First-principles data

We ran r2SCAN on r2SCAN+rVV10 geometries on an unsupported (1̄11) nanosheet comprising 6 cationic layers of m-Hf₀.₅Zr₀.₅O₂ (P21/c) (Hf and Zr in alternate planes, bare, doped with 1 Y for Hf and 1 interstitial H per 44 Å² cell, dopants in the outermost cation layer) (remark: not checked against measurements) and found that its solution energy (taking up bixbyite Y2O3 and H2O and giving off monoclinic HfO2) is -1.609 eV per Y and its change on doping in the vacuum-level step (face near the dopants minus far face) is -0.93 eV.